Calculated properties

compound; case; functional; remark; result
a-HfO₂ with a surface OH coverage of 6.7 per nm²; "reaction Hf(NMe2)4 → HfC8H24N4(H)* (in which the surface's O-H bond parts, with what it took from the surface in brackets; Hf(NMe2)4 = tetrakis(dimethylamido)hafnium) at a full inhibitor layer of CF3C2H4SH (bound by CF3C2H4SH + OH* → C3H4SF3* + H2O; 3.3 per nm²), 1.19 nm² cell, gas at 10 Pa"; transition-state theory on ωB97M-V//r²SCAN+rVV10; "not checked against measurements; from a constrained structure, not a true saddle; one patch of a glass that a learned potential made; the product can fall back, so it assumes a further step that takes 1 s; with estimated vibrations"; "log10 of the site-normalised net rate (s⁻¹) at 150 °C, parallel reactions not considered -3.4; log10 of the site-normalised net rate (s⁻¹) at 250 °C, parallel reactions not considered -6.7; log10 of the site-normalised net rate (s⁻¹) at 350 °C, parallel reactions not considered -9.0"
amorphous SiO2 with 4.1 OH per nm²; "reaction O-H* + HfCl4 → O-HfCl3* + HCl at a full inhibitor layer of (dimethylamino)dimethyl(3,3,3-trifluoropropyl)silane (bound by SiMe2(C2H4CF3)(NMe2) + H* → SiC5H10F3* + C2H7N; 2.1 per nm²), less one molecule per cell,, 1.45 nm² cell, gas at 10 Pa"; transition-state theory on HSE06-D3(BJ)//r²SCAN+rVV10; "not checked against measurements; one patch of a glass that a learned potential made; the slab has a lower form; with estimated vibrations"; "log10 of the site-normalised net rate (s⁻¹) at 150 °C, parallel reactions not considered 3.9; log10 of the site-normalised net rate (s⁻¹) at 250 °C, parallel reactions not considered 3.2; log10 of the site-normalised net rate (s⁻¹) at 350 °C, parallel reactions not considered 2.6"
bare Cu(110) surface; "reaction [C6H5N]H* + Hf(NMe2)4 → [C6H5N]Hf(NMe2)3* + HNMe2 (Hf(NMe2)4 = tetrakis(dimethylamido)hafnium) at a full inhibitor layer of aniline (bound by aniline → C6H6N* + ½ H2; 3.7 per nm²), 1.08 nm² cell, gas at 10 Pa"; transition-state theory on rev-vdW-DF2//r²SCAN+rVV10; "not checked against measurements; a lower path may exist; an unconfirmed saddle; the separated products may be too high; with estimated vibrations"; "log10 of the site-normalised net rate (s⁻¹) at 150 °C, parallel reactions not considered -20.5; log10 of the site-normalised net rate (s⁻¹) at 250 °C, parallel reactions not considered -17.6; log10 of the site-normalised net rate (s⁻¹) at 350 °C, parallel reactions not considered -15.6"
disordered RuO2 layer on Ru(0001), with 3.8 OH per nm² (a model of ruthenium's native oxide); reaction Ru(chd)(CO)3 → Ru(CO)3* + chd* (Ru(chd)(CO)3 = tricarbonyl(1,3-cyclohexadiene)ruthenium), 1.57 nm² cell, gas at 10 Pa; transition-state theory on r²SCAN+rVV10; "this method missed its lab check on sticking probabilities; a by-product's leaving isn't counted; a lower, reacted state exists; one patch of a glass that a learned potential made; the product can fall back, so it assumes a further step that takes 1 s; the saddle may be that of another motion; with estimated vibrations"; "log10 of the site-normalised net rate (s⁻¹) at 150 °C, parallel reactions not considered -8.5; log10 of the site-normalised net rate (s⁻¹) at 250 °C, parallel reactions not considered -7.7; log10 of the site-normalised net rate (s⁻¹) at 350 °C, parallel reactions not considered -8.8; log10 of the site-normalised net rate (s⁻¹) at 450 °C, parallel reactions not considered -9.7"